## Ba5V4O15 (P-3m1, no. 164), on the lattice of Ba5Nb4O15
PET-MAD-S 1.6+D3(BJ) (machine-learned potential) results
remark: without LO-TO splitting
ω_max(Γ): 868 cm-1

## Sc2SiSe (P4/mmm, no. 123)
PBEsol results
resistivity ρ at 300 K: 17.6 micro-ohm cm